Computed values

With WC, we obtain for Sr2ScVO6 [P4/mmm] a mean density of states in a window of roughly ±0.2 eV centred on EF of 0.113 states/eV per atom. With WC, we obtain for ReNb [Pm-3m] (at 4 GPa) a mean density of states in a window of roughly ±0.2 eV centred on EF of 0.291 states/eV per atom and an average band velocity magnitude at EF of 7.993 10⁵ m/s. Calculations on PbSe2Ta [#187] with DFT-PBEsol yield a mean density of states in a window of roughly ±0.2 eV centred on EF of 0.417 states/eV per atom, an average band velocity magnitude at EF of 5.024 10⁵ m/s, a direction-averaged ωp of 4.352 eV, an ωp (basal plane) of 5.051 eV, an ωp ∥ c of 2.405 eV and a directionally averaged resistivity–mean free path product of 18.41 10⁻¹⁶ Ω m². Calculations on HfO6Pb2Ta [#123] (-0.5% equibiaxial strain in (001)) with DFT-PBEsol yield a mean density of states in a window of roughly ±0.2 eV centred on EF of 0.327 states/eV per atom, an energy relative to the unstrained structure of 1.051 meV atom⁻¹ and an average in-plane stress (tensile positive) of -2.096 GPa. Calculations on TiTaGe2Si2 [F222] (-0.75% uniaxial strain along [100]) with r²SCAN+rVV10 yield a mean density of states in a window of roughly ±0.2 eV centred on EF of 0.268 states/eV per atom. Calculations on BiSb3Se2Te4 [#44] (at a pressure of 1.5 GPa) with DFT (LDA) yield a mean density of states in a window of roughly ±0.2 eV centred on EF of 0.589 states/eV per atom. Calculations on MoNb [#166] with DFT-PBEsol yield a mean density of states in a window of roughly ±0.2 eV centred on EF of 0.889 states/eV per atom. With DFT-PBEsol, we obtain for Al2CoIr [#225] a mean density of states in a window of roughly ±0.2 eV centred on EF of 0.387 states/eV per atom and an average band velocity magnitude at EF of 3.634 10⁵ m/s. Calculations on CoFe2Pt2 [#107] with DFT-PBE yield a mean density of states in a window of roughly ±0.2 eV centred on EF of 0.722 states/eV per atom, a spin polarization P close to the Fermi level of -37.78 % and a maximum local spin moment of 2.782 μ_B. With DFT (LDA), we obtain for β-zirconium monosilicide (-0.75% equibiaxial strain in (010)) a mean density of states in a window of roughly ±0.2 eV centred on EF of 0.260 states/eV per atom, an energy relative to the unstrained structure of 2.114 meV atom⁻¹ and an average in-plane stress (tensile positive) of -2.795 GPa. With WC, we obtain for ordered Zr0.5Hf0.5GeSi [#5] (uniaxial strain ∥ [001]: -1.5%) a mean density of states in a window of roughly ±0.2 eV centred on EF of 0.309 states/eV per atom. Calculations on AgLiPd2 [#225] with DFT-PBEsol (remark: doubtful) yield a mean density of states in a window of roughly ±0.2 eV centred on EF of 0.362 states/eV per atom. Calculations on ordered Hf0.5Ti0.5Si [#11] (biaxially strained by +3% in the (100) plane, cell otherwise fixed) with DFT-PBEsol yield a mean density of states in a window of roughly ±0.2 eV centred on EF of 0.307 states/eV per atom, an energy relative to the unstrained structure of 31.05 meV atom⁻¹ and an average in-plane stress (tensile positive) of 9.639 GPa. Calculations on rhenium hexachloride [#148] (at a pressure of 4 GPa) with DFT-PBEsol yield a mean density of states in a window of roughly ±0.2 eV centred on EF of 0.558 states/eV per atom, a spin polarization P close to the Fermi level of 51.51 % and a maximum local spin moment of 0.769 μ_B. Calculations on a sheet of CIY (uniaxial strain of +4.5% in the sheet plane, transverse to the shortest primitive vector) with DFT (LDA) yield a mean density of states in a window of roughly ±0.2 eV centred on EF of 0.312 states/eV per atom, an energy relative to the unstrained structure of 9.475 meV atom⁻¹ and a σ2D (uniaxial, tensile positive) of 2.961 N/m. With rev-vdW-DF2, we obtain for Ge3SSe5 [P3m1] (on the lattice of Sn3SSe5) a mean density of states in a window of roughly ±0.2 eV centred on EF of 0.452 states/eV per atom. Calculations on Ga2Sn2Te5 [#164] (constrained to the Ge2Ga2Te5 lattice) with r²SCAN+rVV10 (remark: doubtful) yield a mean density of states in a window of roughly ±0.2 eV centred on EF of 0.408 states/eV per atom. With DFT (LDA), we obtain for CoF4In [#215] (constrained to the InTiF4 lattice) a mean density of states in a window of roughly ±0.2 eV centred on EF of 1.008 states/eV per atom, a spin polarization P close to the Fermi level of -84.04 % and a maximum local spin moment of 3.005 μ_B. In the lab, K (Im-3m) shows a shear modulus of 1.3 GPa (bcc), a Young's modulus of 3.53 GPa (bcc), a C11 of 3.7 GPa (cubic, single crystal, 295 K) and a C12 of 3.14 GPa (cubic, single crystal, 295 K). With DFT-PBEsol, we obtain for body-centered cubic potassium a mean density of states in a window of roughly ±0.2 eV centred on EF of 0.749 states/eV per atom, an average band velocity magnitude at EF of 8.131 10⁵ m/s, an isotropic shear modulus μ (Hill approximation) of 1.32 GPa, a Young's modulus E in the Hill approximation of 3.54 GPa, an elastic tensor component C11 of 4.30 GPa and an elastic tensor component C12 of 3.58 GPa. Calculations on N2NbZr [#123] (+3.6% equibiaxial strain in (001)) with PW91 yield a mean density of states in a window of roughly ±0.2 eV centred on EF of 0.496 states/eV per atom, an energy relative to the unstrained structure of 50.38 meV atom⁻¹ and an average in-plane stress (tensile positive) of 18.50 GPa. With rev-vdW-DF2, we obtain for PtTaZnZr [#99] a mean density of states in a window of roughly ±0.2 eV centred on EF of 0.905 states/eV per atom and an average band velocity magnitude at EF of 3.848 10⁵ m/s. Calculations on ordered InCaAs0.5Sb0.5 [#99] (constrained to the Hg2Ca2AsSb lattice) with DFT-PBE yield a mean density of states in a window of roughly ±0.2 eV centred on EF of 0.584 states/eV per atom. With DFT-PBEsol, we obtain for cubic Laves phase Al2Lu [#227] (+1.5% equibiaxial strain in (001)) a mean density of states in a window of roughly ±0.2 eV centred on EF of 0.593 states/eV per atom. Calculations on HfO4W [#65] with RPBE yield a mean density of states in a window of roughly ±0.2 eV centred on EF of 0.775 states/eV per atom.